Ag2MnSi [Fm-3m] | PET-OMat-S (machine-learned potential) | ΔEf 0.25 eV per atom
InAlO3 [R32] | DFT-PBE | ΔEf -2.16 eV per atom
Ti2NbMoC4 [P2/m] | DFT-r2SCAN | ΔEf -0.74 eV per atom
IrNiGe [P63/mmc] | DFT-PBE (remark: doubtful: it includes the strain energy of another functional's geometry) | ΔEf -0.12 eV per atom
cobalt ditelluride [P63/mmc] | LAK (remark: doubtful: it includes the strain energy of another functional's geometry) | ΔEf 0.18 eV per atom; vs measured: CoTe2 (Pnnm): formation enthalpy -19.5 kcal/mol (measured at 603-723 K, corrected to 298 K with estimated heat capacity change, emf cell)
ordered Bi2Se1.5Te1.5 [Cm] | SevenNet-0 (machine-learned potential) (remark: doubtful: it includes the strain energy of another functional's geometry) | ΔEf -0.25 eV per atom
ScRuPd [Imma] | DFT-PBE | ΔEf -0.46 eV per atom
VCo2NiSi2 [Pmc21] | DFT (LDA) (remark: doubtful: it includes the strain energy of another functional's geometry) | ΔEf -0.43 eV per atom
Li2GeCrS6 [R3] | PET-OMat-S (machine-learned potential) | ΔEf -0.47 eV per atom
YGaSn [P-62m] | WC (remark: doubtful: it includes the strain energy of another functional's geometry) | ΔEf -0.60 eV per atom
Y2Bi2AsCl [P3m1] | PBE+D3(BJ) | ΔEf -0.73 eV per atom
RbCd2AsTe [I-4m2] | DFT-PBE | ΔEf -0.35 eV per atom
Al2SbAs [F-43m] | DFT-PBE (remark: doubtful: it includes the strain energy of another functional's geometry) | ΔEf -0.29 eV per atom
KLiTaNbO6 [R3] | PW91 (remark: doubtful: it includes the strain energy of another functional's geometry) | ΔEf -2.66 eV per atom
TaTiC2 [P4/mmm] | DFT-r2SCAN (remark: doubtful: it includes the strain energy of another functional's geometry) | ΔEf -0.94 eV per atom
BiSb3Pb4O14 [R-3m] | MACE-MPA-0+D3(BJ) (machine-learned potential) | ΔEf -1.19 eV per atom